Simulation summary

| Crystal | Case | Functional | Remark | Closest Ru···H contact, Ru of the molecule to H of an inhibitor [Å] | Precursor Ru height relative to the top of the undisturbed layer (highest heavy atom) [Å] | net QTAIM (Bader) charge of the adsorbed species [e] |
|---|---|---|---|---|---|---|
| β-Si3N4(0001) with 6.0 OH/nm² and 6.0 NH/nm² | bis(ethylcyclopentadienyl)ruthenium adsorbed on a full inhibitor layer of bis(dimethylamino)dimethylsilane (bound by SiMe2(NMe2)2 + H* → SiC4H12N* + C2H7N; 2.0 per nm²), 1.50 nm² periodic slab model | r²SCAN+rVV10 | the slab has a lower form | 3.02 | 2.8 | 0.01 |